Simulation summary

| Crystal | Symmetry | Case | Functional | Remark | Result |
|---|---|---|---|---|---|
| PtAl3(100) surface | #62 | 10.2 Å film | HSE12s | - | density of states within about 0.2 eV of the Fermi level 0.323 states/eV per atom |
| BaMg2Au | - | (001) slab, about 13 Å thick (on the ordered crystal's own axes) | HSE06 | - | density of states within about 0.2 eV of the Fermi level 0.443 states/eV per atom |
| MoAl | - | (100) slab, about 8 Å thick | PBEsol | - | density of states within about 0.2 eV of the Fermi level 0.887 states/eV per atom |
| KRuPb2O6(010) surface | #14 | 12.5 Å film | PBEsol | - | density of states within about 0.2 eV of the Fermi level 0.328 states/eV per atom; spin polarisation near the Fermi level 24.04 %; largest spin moment on one atom 0.735 μB |
| MgNb2Rh3(101) surface | #123 | 11.2 Å film | vdW-DF3-opt2 | - | density of states within about 0.2 eV of the Fermi level 0.771 states/eV per atom |
| Ta2MoN3 | P-6m2 | (11-20) surface, 5.8 Å film | r2SCAN | - | density of states within about 0.2 eV of the Fermi level 0.604 states/eV per atom |
| MoIr(110) surface | #123 | 9.7 Å film | HISS+SOC | - | density of states within about 0.2 eV of the Fermi level 0.605 states/eV per atom |
| Sc4AgZn5(110) surface | #123 | 9.3 Å film | r2SCAN | - | density of states within about 0.2 eV of the Fermi level 0.800 states/eV per atom |
| Rh4Pd(001) surface | #71 | 20.2 Å film | HSE06 | - | density of states within about 0.2 eV of the Fermi level 1.075 states/eV per atom |
| CoNiSn4 | R-3m | (11-20) surface, 8.7 Å film | HSE06 | doubtful | density of states within about 0.2 eV of the Fermi level 0.432 states/eV per atom |
| Pd6Ge2Sb(10-10) surface | #189 | 12.3 Å film | optB88-vdW | - | density of states within about 0.2 eV of the Fermi level 0.251 states/eV per atom |
| Mn4ZnGaC2(11-20) surface | #187 | 4.3 Å film | HSE06 | - | density of states within about 0.2 eV of the Fermi level 0.317 states/eV per atom; spin polarisation near the Fermi level -5.99 %; largest spin moment on one atom 3.285 μB |